compound	system	method	remark	result
amorphous Fe77B23	-	r2SCAN	a learned potential made the glass; this method failed its lab check	κL(300 K) 0.96 W/(m K)
a-Si–As–Te–S (15 at.% Si, 5 at.% As, 50 at.% Te and 30 at.% S)	-	r2SCAN+rVV10	a learned potential made the glass; the alloy has partly unmixed	harmonic cV at 100 K 0.198 J/(g K); harmonic cV at 150 K 0.232 J/(g K); harmonic cV at 200 K 0.254 J/(g K); harmonic cV at 250 K 0.268 J/(g K); harmonic cV at 300 K 0.277 J/(g K); harmonic cV at 400 K 0.289 J/(g K)
amorphous Al59Hf41 oxide	-	r2SCAN+rVV10	a learned potential made the glass; this method failed its lab check; its conductivities tend to be low	κ at 300 K in the Allen-Feldman model 0.964 W/(m K); thermal diffusivity D at T = 300 K 0.379 mm²/s
amorphous Si67Al23Zr10 oxynitride with 25% N	-	r2SCAN	a learned potential made the glass	zero-frequency dielectric constant 7.211
a-Sn-Ga-In-O (cation ratio Sn:Ga:In = 34:33:33)	-	r2SCAN+rVV10	a learned potential made the glass	mean Born effective charge (BEC) on gallium atoms 3.00 e; mean Born effective charge (BEC) on indium atoms 3.31 e; mean Born effective charge (BEC) on oxygen atoms -2.07 e; mean Born effective charge (BEC) on tin atoms 4.07 e
a-Si-Mg-O-N (cation ratio Si:Mg = 68:32, N/(N+O) = 0.48)	-	r2SCAN with HSE06's shift	a learned potential made the glass	theoretical Tauc gap 5.084 eV; index of refraction (n) for 633 nm light 1.812
a-TiZrLaOx (Ti:Zr:La = 50:32:18)	-	r2SCAN+rVV10	a learned potential made the glass; this method failed its lab check; its conductivities tend to be low	vibrational thermal conductivity at 600 K in the Allen–Feldman model 1.15 W/(m K)
amorphous La2Hf2O7	Ti on Hf's site, mean over sites, Fermi level at the valence band's top, against ω-Ti and hcp Hf	r2SCAN	the same calculation in HSE06 failed its lab check; a learned potential made the glass	ΔHf of the defect, charge state +1 0.99 eV; ΔHf of the defect, charge state 0 1.07 eV; ΔHf of the defect, charge state -1 4.50 eV; ΔHf of the defect, charge state -2 8.66 eV